Simulation summary

At the r2SCAN meta-GGA level, a Ba2SrGa(110) slab [P4/mmm, #123] (thickness t = 11.6 Å) shows an electron work function of 2.5 eV.
At the DFT (PBEsol) level, a TiVZn4(101) slab [P4/mmm, #123] (thickness t = 10.6 Å) shows an electron work function of 4.4 eV.
At the DFT (PBEsol) level, a CsRu2As2(101) slab [I4/mmm, #139] (thickness t = 11.6 Å) shows an electron work function of 4.0 eV.
At the r2SCAN+rVV10 level, the (010) surface of Y3RhNi [P21/m] (3.9 Å film) shows an electron work function of 2.9 eV.
According to rVV10, a 2D sheet of Sb2CrS6 [C2/m, #12] (2 monolayers) has an electron work function of 5.8 eV.
At the MS0 level, an Au3Sn2Bi(010) slab [P21/m, #11] (thickness t = 8.4 Å) shows an electron work function of 4.2 eV.
According to r2SCAN+D3(BJ)-ATM, a HfZrNb2N4(11-20) slab [P3m1, #156] (thickness t = 6.1 Å) has an electron work function of 3.9 eV.
At the DFT (PBEsol) level, a CoAg3Zn4(110) slab [P4/mmm, #123] (thickness t = 4.0 Å) shows an electron work function of 4.3 eV.
According to r2SCAN meta-GGA, the (110) surface of Ag3Cu7 [P4mm] (5.8 Å film) has an electron work function of 4.5 eV.
According to DFT (PBEsol), a NpAl4(100) slab [Imma, #74] (thickness t = 6.6 Å) (remark: not the ground state) has an electron work function of 3.7 eV.
At the TM level, the (100) surface of CaAu2Si2 [I4/mmm] (6.5 Å film) shows an electron work function of 4.1 eV.
According to vdW-DF-C09, an Ag3Al7(110) slab [C2/m, #12] (thickness t = 5.8 Å) has an electron work function of 4.0 eV.
At the DFT (PBEsol) level, the (11-20) surface of Sc2C [P-3m1] (6.6 Å film) shows an electron work function of 3.0 eV.
At the BEEF-vdW level, a BaCoAuP(100) slab [P4/nmm, #129] (thickness t = 5.7 Å) shows an electron work function of 3.6 eV.
According to DFT (PBEsol), a TiPd2In(110) slab [Fm-3m, #225] (thickness t = 11.2 Å) has an electron work function of 4.4 eV.
According to r2SCAN+rVV10, a SrCaNb2O6(100) slab [I-42m, #121] (thickness t = 8.4 Å) has an electron work function of 2.7 eV.
At the r2SCAN meta-GGA level, the (110) surface of Mg3Gd [Fm-3m] (7.7 Å film) (remark: not the ground state) shows an electron work function of 3.7 eV.
At the DFT (PBEsol) level, a neutral Zn vacancy in a sheet of YZnPS (32-atom cell) (remark: doubtful) shows an electron work function of 6.5 eV.
At the HSE06 hybrid DFT level, an YSc8(110) slab [I4/mmm, #139] (thickness t = 13.8 Å) shows an electron work function of 2.8 eV.
At the SG4 level, an Ag2AsSe3(010) slab [Imm2, #44] (thickness t = 18.0 Å) (remark: doubtful) shows an electron work function of 5.1 eV.
According to DFT (PBEsol), a half-Heusler TaIrGe(110) slab (thickness t = 12.6 Å) has an electron work function of 4.6 eV.
According to r2SCAN meta-GGA, a slab cut parallel to the (110) plane of NiFe (~10 Å thick ({110} of the parent cubic lattice)) has an electron work function of 4.1 eV.
At the HSEsol level, the (010) surface of MnCoGe [Pnma] (3.7 Å film) shows an electron work function of 4.1 eV.
According to DFT (PBEsol), a TaFe4Al3(110) slab [P4/mmm, #123] (thickness t = 4.1 Å) has an electron work function of 4.5 eV.